We ran HSEsol on HfTiO4 (space group P21/m) and found that its computed band gap is 4.82 eV. Experimentally, HfTiO4 (orthorhombic, Pbcn) has an optical gap of 3.42 eV (film, annealed, indirect allowed transition, XPS Hf:Ti 0.38:0.62, optical absorption).
We ran DFT (LDA) on a 2D slab of 3R-molybdenum(IV) sulfide (space group R3m) (N = 4 layers) and found that its computed band gap is 0.80 eV.
We ran PBE0@PBE on rhombohedral ordered In₀.₅Ga₀.₅Se (space group R3m) (remark: doubtful: the step to a band edge, which was taken from another method's bands, may not hold here) and found that its computed band gap is 1.22 eV.
We ran DFT-PBEsol on monoclinic TaWS₂Se₂ (space group Pm) and found that its computed band gap is 0.00 eV.
When Sr2PbO4-type cadmium orthostannate(010) (slab thickness = 5.0 Å) is calculated with HSE06@PBE, the computed band gap is 2.23 eV.
We ran DFT-PBEsol on rock-salt magnesium selenide(001) (slab thickness = 8.2 Å) and found that its computed band gap is 1.84 eV. When bulk MgSe (zinc blende, F-43m) is measured, the band gap is 4.05 eV (300 K).
When the (11-20) surface of CdZnS2 (space group R3m) (5.9 Å film) is calculated with DFT-HSE06, the computed band gap is 3.27 eV.
We ran DFT-PBEsol on orthorhombic Ga₂AlSb₃(010) (space group Imm2) (slab thickness = 13.0 Å) and found that its computed band gap is 0.50 eV.